single Al adatom on the mixed Al–Cu-terminated C2/m CuAl(001) surface, ideal cut, lowest-energy termination, cell with β = 125° by PBEsol (remark: not checked against measurements) => effective formation energy at 300 °C relative to the stoichiometric bulk crystal 0.41 eV